{"compound": "iridium oxide", "space_group": "P4₂/mnm, No. 136", "system": "F_{O} defect, 1/16 substitution", "method": "DFT (PBEsol)", "remark": "doubtful: it includes the strain energy of another functional's geometry", "substitutional energy [eV]": 0.57}
{"compound": "manganese selenide", "space_group": "R3̄m, No. 166", "system": "Fe_{Mn} defect, 1/14 substitution", "method": "DFT (r2SCAN)", "remark": "doubtful: it includes the strain energy of another functional's geometry", "substitutional energy [eV]": 1.70}
{"compound": "ScAl₂N₃", "space_group": "P6₃mc", "system": "mercury on the scandium site, 1 in 6", "method": "DFT-LDA", "remark": "doubtful: it includes the strain energy of another functional's geometry", "substitutional energy [eV]": 6.83}
{"compound": "TiMoCo", "space_group": "Ima2, No. 46", "system": "Pt_{Co} defect, 1/8 substitution", "method": "DFT (PBE)", "remark": "doubtful: it includes the strain energy of another functional's geometry", "substitutional energy [eV]": -0.47}